First-principles data

- Al$_{4}$Pd$_{3}$Ir in R3, #146: HSE03 density of states within about 0.4 eV of the Fermi energy 0.334 states/eV per atom
- CuAg$_{2}$ in C2/m, #12, In$_\text{Ag}$ (site 3 of 3), 1 out of 24: PBEsol density of states within about 0.4 eV of the Fermi energy 0.278 states/eV per atom
- Ga$_{6}$Co$_{5}$ in Immm, #71: r2SCAN ΔE$_{f}$ -0.21 eV per atom
- CeSeH in P6$_{3}$/mmc, #194, Te$_\text{Se}$, 1 out of 8: PBEsol+SOC net μ$_{spin}$ per cell 7.45 Bohr magnetons, highest spin moment of any atom 0.846 Bohr magnetons, maximum absolute site-resolved orbital moment m$_{orb}$ 0.812 Bohr magnetons